Cl-Si(111) surface, reaction SiH3(g) + Cl* → SiH3Cl(g) (abstraction by a radical) at a surface Si atom, simulation box cross-sectional area: 1.15 nm2
functional: rev-vdW-DF2//r²SCAN+rVV10
remark: not checked against measurements
adsorption energy before reaction (negative if bound): -0.17 eV
reaction energy (from the separated reactants to the separated products): -0.50 eV
reaction energy (from the separated reactants to the adsorbed products, before desorption): -0.83 eV
desorption energy of the gaseous product: 0.33 eV

hydrogen-terminated Si(001)-2×1 surface, reaction GaCH3(g) + H* → GaH(CH3)* (insertion in a surface bond) at a surface Ge atom next to Si, simulation box cross-sectional area: 2.36 nm2
functional: rev-vdW-DF2//r²SCAN+rVV10
remark: not checked against measurements
adsorption energy before reaction (negative if bound): -0.60 eV
reaction energy (from the separated reactants to the product): -1.22 eV

OH-terminated 4H-SiC(0001) (one OH per surface Si atom), etch step (*C)3Si(OH) + HF(g) → (*C)3SiF + H2O(g) (HF replacing OH), simulation box with 0.98 nm² in-plane area
functional: RPBE//r²SCAN+rVV10
remark: not checked against measurements; on the hexagonally stacked one of this polytype's two terraces
adsorption energy before reaction (negative if bound): -0.18 eV
reaction energy (from the separated reactants to the separated products): -0.29 eV
reaction energy (from the separated reactants to the adsorbed products, before desorption): -0.38 eV
desorption energy of the gaseous product: 0.09 eV

α-cristobalite SiO2(101) with 4.9 single silanols per nm², etch step (*O)Si(OH)3 + H2O(g) → *OH + Si(OH)4(g) (H2O breaking the last Si-O back bond, with a neighbouring group of the surface as the proton's relay; once the site has reacted with 2 H2O), 1.63 nm² cell
functional: RPBE//r²SCAN+rVV10
remark: not checked against measurements
adsorption energy before reaction (negative if bound): -0.34 eV
reaction energy (from the separated reactants to the separated products): -0.08 eV
reaction energy (from the separated reactants to the separated products, at the best site found): -0.15 eV
reaction energy (from the separated reactants to the adsorbed products, before desorption): -0.33 eV
desorption energy of the gaseous product: 0.25 eV

hydroxyl-terminated β-Ga₂O₃(010), 5.8 terminal OH and 5.8 bridging OH per nm², reaction (O)2GaMe* + H2O → (O)2Ga(OH)* + CH4 (co-reactant's ligand exchange; following O-H* + GaMe3 → O-GaMe2* + CH4 and then O-H* + O-GaMe2* → (O)2GaMe* + CH4; the grafted Ga is bonded to two O and two OH of the surface), slab model with a 1.37 nm² lateral cell
functional: RPBE//r²SCAN+rVV10
remark: not checked against measurements
adsorption energy before reaction (negative if bound): -0.38 eV
reaction energy (from the separated reactants to the separated products): -0.29 eV
reaction energy (from the separated reactants to the separated products, at the best site found): -0.80 eV
reaction energy (from the separated reactants to the adsorbed products, before desorption): -0.11 eV
desorption energy of the gaseous product: -0.18 eV

otherwise H-covered Si0.75Ge0.25(001)-2×1, strained to the lattice of Si (−1.0%), reaction SiHCl3(g) → SiHCl2* + Cl* (dissociative adsorption; SiHCl2 goes to the Ge atom and Cl to the Si atom) at the two atoms of one dimer (bare Si and bare Ge), 2.36 nm² cell
functional: rev-vdW-DF2//r²SCAN+rVV10
remark: not checked against measurements; one random arrangement of the alloy
adsorption energy before reaction (negative if bound): -0.38 eV
reaction energy (from the separated reactants to the product): -1.93 eV

amorphous HfO₂ with 6.7 F/nm², etch step *HfF4 + HF(g) → *HfF4-F + H (on 1 O) (HF splitting its H-F bond), initial Hf site coordination: 3 O at 1.96/2.03/2.03 Å + 4 F at 2.16/2.18/2.25/2.43 Å, A_cell = 1.19 nm²
functional: HSE06-D3(BJ)//r²SCAN+rVV10
remark: not checked against measurements; one patch of a glass that a learned potential made; one site of one small amorphous model; the surface is metastable, as it has a lower form
adsorption energy before reaction (negative if bound): -1.06 eV

β-Si3N4(0001) with 6.0 NH2 and 6.0 NH per nm², etch step (*N)2SnF2 + H2O(g) → (*N)SnF2(OH) + *NH (H2O breaking the Sn-N back bond; once the site has reacted with 1 HF; Sn in place of the reacting Si atom; the site also has a dative bond to *NH2), 1.50 nm² cell
functional: r²SCAN+rVV10
remark: not checked against measurements
adsorption energy before reaction (negative if bound): -0.68 eV
reaction energy (from the separated reactants to the product): -0.44 eV

clean NiO(100), ligand transfer O* + Hhfac → O-H* + hfac*, which hands hfac to a top Ni atom (originally bonded to 5 O), periodic surface cell, 1.38 nm² in area
functional: rev-vdW-DF2//r²SCAN+rVV10
remark: not checked against measurements
adsorption energy before reaction (negative if bound): -0.84 eV
reaction energy (from the separated reactants to the product): -1.31 eV

clean (110) surface of GaAs, reaction PH3(g) → PH2* + H* (dissociative adsorption; PH2 goes to the Ga atom and H to the As atom) at two bonded surface atoms (bare Ga and bare As), slab model with a 1.35 nm² lateral cell
functional: rev-vdW-DF2//r²SCAN+rVV10
remark: not checked against measurements
adsorption energy before reaction (negative if bound): -0.65 eV
reaction energy (from the separated reactants to the product): -0.40 eV

clean rhodium (111) surface, reaction H2O → OH* + H* (dissociative adsorption), slab model with a 0.99 nm² lateral cell
functional: rev-vdW-DF2//r²SCAN+rVV10
remark: not checked against measurements; its electronic state is in doubt; r2SCAN+rVV10's magnetism here may be an artefact
adsorption energy before reaction (negative if bound): -0.50 eV
reaction energy (from the separated reactants to the product): -0.47 eV
reaction energy (from the separated reactants to the product, at the best site found): -0.51 eV

clean copper (111) surface, reaction SiH4 → SiH3* + H* (dissociative adsorption), slab model with a 0.88 nm² lateral cell
functional: r²SCAN+rVV10
remark: not checked against measurements
adsorption energy before reaction (negative if bound): -0.60 eV
reaction energy (from the separated reactants to the product): -1.11 eV

bare α-Al2O3(0001), reaction CCTBA → CO* + C11H10Co2O5* (dissociative adsorption), 1.37 nm² cell
functional: r²SCAN+rVV10
remark: not checked against measurements; a more strongly bound state lies off this path
adsorption energy before reaction (negative if bound): -1.56 eV

fluorinated (101̄0)-oriented wurtzite ZnO, fluorine areal density 11.9×10¹⁴ cm⁻², ligand transfer F* + SiCl4 → Cl* + SiFCl3, which hands Cl to a top Zn atom (originally bonded to 4 F and 1 O), periodic surface cell, 1.34 nm² in area
functional: r²SCAN+rVV10
remark: not checked against measurements; the surface is metastable, as it has a lower form
adsorption energy before reaction (negative if bound): -0.54 eV
reaction energy (from the separated reactants to the separated products): -1.08 eV
reaction energy (from the separated reactants to the adsorbed products, before desorption): -1.54 eV
desorption energy of the gaseous product: 0.46 eV

amorphous form of HfF₄, ligand transfer F* + SiHCl(CH3)2 → Cl* + SiHF(CH3)2, which hands Cl to a top Hf atom (originally bonded to 6 F), periodic surface cell, 1.39 nm² in area
functional: RPBE//r²SCAN+rVV10
remark: not checked against measurements; one site of one small amorphous model
adsorption energy before reaction (negative if bound): 0.17 eV
reaction energy (from the separated reactants to the separated products): 0.00 eV
reaction energy (from the separated reactants to the adsorbed products, before desorption): 0.24 eV
desorption energy of the gaseous product: -0.24 eV

monoclinic ZrO₂(001), hydroxylated, with 7.5 bridging OH groups per square nanometre, etch step *Zr + *OH + HF(g) → *Zr-F + H2O(g) (HF turning OH into H2O), periodic surface cell, 1.07 nm² in area
functional: rev-vdW-DF2//r²SCAN+rVV10
remark: not checked against measurements
adsorption energy before reaction (negative if bound): -0.49 eV
reaction energy (from the separated reactants to the separated products): -0.28 eV
reaction energy (from the separated reactants to the adsorbed products, before desorption): -0.78 eV